First-principles data

bare non-crystalline InGaZnO$_{4}$, surface Ga atom (bonded to 3 O, and to F of the adsorbate; 1.8 Å below the adsorbate-free surface's top heavy atom) beside reacted XeF2 (split into Xe (on Zn) and 2 × F (on Ga)), adsorbate coverage of 0.86 per nm² | HSE06 ΔSCF on r2SCAN+rVV10 geometries (remark: its lab check passed, but had no case like this; one small patch, and a learned potential made the glass; its calibration, in a metal, may not carry over; other products may be lower) | gallium 2p3/2 ionisation energy referred to the adsorbate-free surface's vacuum level after calibration against a single measured line 1123.68 eV
hydroxylated α-cristobalite SiO$_{2}$(101) (single silanols, 4.9 OH/nm²), C atom (in C10H25HfN2O; bonded to 3 H and N; C-N 1.45 Å) of the adsorbed product of the step O-Hf(NEtMe)3* + tBuOH → O-Hf(NEtMe)2(OtBu)* + HNEtMe (earlier: Hf(NEtMe)4 binds at O-H and loses NEtMe as HNEtMe), adsorbate coverage of 0.61 per nm² | r2SCAN ΔSCF on r2SCAN+rVV10 geometries (remark: not checked against measurements; the product may have lower forms) | change in C 1s binding energy from its value for C bonded to 3 H and one N in tetrakis(ethylmethylamido)hafnium(IV) vapour 0.18 eV | initial-state contribution to the C 1s core-level shift relative to C bonded to 3 H and N in gas-phase Hf(NEtMe)4 0.64 eV | relaxation contribution to the C 1s chemical shift, referenced to C bonded to 3 H and one N in the free Hf(NEtMe)4 molecule -0.46 eV
bare Ru(0001) following oxygen adsorption, 7.9 × 10¹⁴ cm⁻² O added, reaction O(g) → O(surface), 0.76 nm² supercell | rev-vdW-DF2//r2SCAN+rVV10 (remark: r2SCAN+rVV10 missed its lab check) | mean ΔE$_{rxn}$ from zero up to this coverage -5.89 eV